First-principles data

| crystal | space group | system | method | remark | aluminum-27 nuclear quadrupole coupling eQV_zz/h [MHz] | net spin within the atom's Voronoi cell [electrons] |
|---|---|---|---|---|---|---|
| theta-aluminum oxide | C2/m | N–vacancy complex (NO–VO), charge 0, spin 1/2, on the O site with 3 Al at a mean 1.83 Å and the O site with 4 Al at a mean 1.93 Å, about Cs symmetry, nucleus: Al with 4 O at 1.87 to 1.95 Å and 1 N at 1.89 Å, 3.43 Å from the atom with the most spin, mean of 2 alike | PBEsol on HSE06 geometries | this charge is never the stable one | -12.4 | 0.089 |
| aluminum nitride | - | C–Zr complex (CN–ZrAl), charge -1, spin 1/2, about Cs symmetry, nucleus: Al with 4 N at 1.87 to 1.93 Å, 2.91 Å from the atom with the most spin, mean of 2 alike | r2SCAN on HSE06 geometries | - | -2.61 | 0.053 |